(01-15) rhombohedral BaPbHf2O6 surface (R3); r2SCAN meta-GGA; surface energy per unit area 1.28 J m-2
(11-1) monoclinic RbAgZrTe2S surface (P2_1/m); r2SCAN meta-GGA; surface energy per unit area 0.32 J m-2